Calculated properties

In2BAlAs4 [R3m, rhombohedral]
functional: PET-OMAD-S (machine-learned potential)
bulk modulus K: 66 GPa

Ti2NbGeSi5 [C2, monoclinic]
functional: PET-MAD-S 1.6 (machine-learned potential)
bulk modulus K: 140 GPa

LaCo2SiAs [I4mm, tetragonal]
functional: DFT (PBEsol)
bulk modulus K: 127 GPa

La6As2SbP3 [C2/m, monoclinic]
functional: MACE-MPA-0 (machine-learned potential)
bulk modulus K: 63 GPa

CdSn2O5 [Cmcm]
functional: DFT (PBEsol)
bulk modulus K: 144 GPa

SrPtTe [I41md, tetragonal]
functional: HSE06 hybrid DFT
bulk modulus K: 70 GPa

CsScO2 [P63/mmc, hexagonal]
functional: DFT-LDA
bulk modulus K: 114 GPa

TaMo2WN4 [Amm2]
functional: PET-OMat-S (machine-learned potential)
bulk modulus K: 359 GPa

CsRbBr4 [C2/m, monoclinic]
functional: SG4
bulk modulus K: 9 GPa

LaCuGa2 [R-3m]
functional: HSE06 hybrid DFT
bulk modulus K: 74 GPa

Hf2TiRuN4 [P2/m, monoclinic]
functional: MACE-MPA-0 (machine-learned potential)
bulk modulus K: 193 GPa

Rh2Zr3Cd [Fmmm, orthorhombic]
functional: DFT (PBEsol)
bulk modulus K: 126 GPa